Calculated properties

At the r2SCAN on HSE06 geometries level, a substitutional arsenic impurity at the oxygen site in m-hafnium dioxide (charge +2, spin 1/2, on the O site with 3 Hf at a mean 2.08 Å, about C1 symmetry, nucleus: O with 1 As at 1.91 Å and 3 Hf at 2.19 to 2.21 Å, 1.91 Å from the atom with the most spin) (remark: this charge is never the stable one) shows a nuclear quadrupole coupling constant of ¹⁷O of -4.52 MHz and an atomic spin population (Voronoi partitioning) of 0.064 electrons.
According to PBEsol on HSE06 geometries, interstitial iron in quartz (silicon dioxide) (P3_221) (charge +2, spin 2, about C1 symmetry, nucleus: O with 2 Si at 1.66 to 1.67 Å and 1 Fe at 2.25 Å, 2.25 Å from the atom with the most spin) (remark: the sign means little, as η is near 1) has a nuclear quadrupole coupling constant of ¹⁷O of -4.24 MHz.